* ScZrTc<sub>4</sub> in P6<sub>3</sub>mc, hexagonal, spin-orbit: if heavy: r2SCAN logarithmic mean energy of the phonons that couple 14.8 meV, London penetration depth without defects in r2SCAN, with any correction for spin-orbit coupling 76 nm, coherence length without defects in r2SCAN, with any correction for spin-orbit coupling 13 nm, spread of the superconducting gap over the Fermi surface in r2SCAN, with any correction for spin-orbit coupling 28 %, product of λ and the phonons' mean square energy in r2SCAN, with any correction for spin-orbit coupling 361 meV²
* AlB2 in P6/mmm, spin-orbit: if heavy: r2SCAN logarithmic mean energy of the phonons that couple 47.2 meV, London penetration depth without defects in r2SCAN, with any correction for spin-orbit coupling 26 nm, coherence length without defects in r2SCAN, with any correction for spin-orbit coupling 520 nm, spread of the superconducting gap over the Fermi surface in r2SCAN, with any correction for spin-orbit coupling 99 %, product of λ and the phonons' mean square energy in r2SCAN, with any correction for spin-orbit coupling 1621 meV²
* Na5C4S2 in Cmcm: PBEsol logarithmic mean energy of the phonons that couple 49.9 meV, London penetration depth without defects 85 nm, coherence length without defects 287 nm, spread of the superconducting gap over the Fermi surface 106 %, product of λ and the phonons' mean square energy 4338 meV²
* Ti<sub>3</sub>N in P6<sub>3</sub>22, hexagonal, spin-orbit: if heavy: r2SCAN logarithmic mean energy of the phonons that couple 22.7 meV, product of λ and the phonons' mean square energy in r2SCAN, with any correction for spin-orbit coupling 228 meV²
* NiBe<sub>7</sub> in Fm-3m, cubic, spin-orbit: if heavy: r2SCAN logarithmic mean energy of the phonons that couple 38.7 meV, London penetration depth without defects in r2SCAN, with any correction for spin-orbit coupling 32 nm, coherence length without defects in r2SCAN, with any correction for spin-orbit coupling 1124 nm, product of λ and the phonons' mean square energy in r2SCAN, with any correction for spin-orbit coupling 1050 meV²
* LaPdSi<sub>3</sub> in I4mm, tetragonal: PBEsol logarithmic mean energy of the phonons that couple 19.5 meV, London penetration depth without defects 51 nm, coherence length without defects 2348 nm, product of λ and the phonons' mean square energy 252 meV²
* Zr2BS in R-3m, spin-orbit: if heavy: r2SCAN logarithmic mean energy of the phonons that couple 27.2 meV, London penetration depth without defects in r2SCAN, with any correction for spin-orbit coupling 47 nm, coherence length without defects in r2SCAN, with any correction for spin-orbit coupling 3268 nm, product of λ and the phonons' mean square energy in r2SCAN, with any correction for spin-orbit coupling 511 meV²
* Li2CoSi3 in P63/mmc, spin-orbit: if heavy: r2SCAN logarithmic mean energy of the phonons that couple 28.8 meV, London penetration depth without defects in r2SCAN, with any correction for spin-orbit coupling 59 nm, coherence length without defects in r2SCAN, with any correction for spin-orbit coupling 1307 nm, product of λ and the phonons' mean square energy in r2SCAN, with any correction for spin-orbit coupling 410 meV²
* BiSnSe3 in P21/m: PBEsol logarithmic mean energy of the phonons that couple 6.8 meV, London penetration depth without defects 121 nm, coherence length without defects 115 nm, spread of the superconducting gap over the Fermi surface 26 %, product of λ and the phonons' mean square energy 63 meV²
* Ti<sub>8</sub>N<sub>7</sub> in Fm-3m, cubic: PBEsol logarithmic mean energy of the phonons that couple 36.8 meV, London penetration depth without defects 61 nm, coherence length without defects 12 nm, spread of the superconducting gap over the Fermi surface 39 %, product of λ and the phonons' mean square energy 1704 meV²